Simulation summary

Crystal & Symmetry & System & Method & Remark & Result \\
\hline
IrSn2 & No. 225 & biaxial ε∥ = -0.8%, (001) plane & BLYP & - & density of states within about 0.2 eV of the Fermi level 0.488 states/eV per atom; mean Fermi velocity 6.816 10⁵ m/s; energy relative to the unstrained cell 1.382 meV/atom; mean in-plane stress, positive in tension -1.130 GPa \\
GeSe3Sn & No. 162 & - & TASK & - & density of states within about 0.2 eV of the Fermi level 0.381 states/eV per atom \\
Au5Ba & No. 191 & - & LAK & - & density of states within about 0.2 eV of the Fermi level 0.463 states/eV per atom \\
Mo2S3 & No. 11 & - & DFT-PBEsol & doubtful: the average over energy may be far from the value at the Fermi level itself, and can even change the other way & density of states within about 0.2 eV of the Fermi level 0.435 states/eV per atom \\
SnBiO4 & I-4m2 & - & LAK & - & density of states within about 0.2 eV of the Fermi level 0.254 states/eV per atom \\
PuRh3 & No. 221 & - & hybrid DFT (HSE06) & doubtful: the cells may be in different spin or electronic states, so their differences needn't come from the stated change & density of states within about 0.2 eV of the Fermi level 1.656 states/eV per atom; mean Fermi velocity 2.567 10⁵ m/s \\
IrNi5 & No. 189 & +1.5% (0001) biaxial strain, out-of-plane dimension fixed & hybrid DFT (HSE06) & - & density of states within about 0.2 eV of the Fermi level 0.340 states/eV per atom; spin polarisation near the Fermi level -38.19 %; largest spin moment on one atom 1.008 μB \\
Hf2O3 & No. 12 & -0.75% [010] uniaxial strain & hybrid DFT (HSE06) & - & density of states within about 0.2 eV of the Fermi level 0.246 states/eV per atom \\